Calculated properties

[r²SCAN] magnesium at the (10-11)[1-210] symmetric tilt grain boundary in hcp ruthenium, A = 0.66 nm² per solute (remark: this method missed its lab check): lowest segregation energy, referenced to a substitutional site in bulk Ru (negative values favour segregation) = -0.31 eV